Calculated properties

Compound & Space group & Theory & Cl–neighbour distance averaged over the 3 closest atoms [Å] \\
\hline
monoclinic Hf2AsO2Cl & P21 & PBE & 2.715 \\